Simulation summary

Task: estimate the r2SCAN+SOC result for Cs3Zr2P5S18 in Cc.
Answer: spin-splitting energy ΔE (VB) 0.00 meV and spin-orbit-induced spin splitting in the conduction band 0.00 meV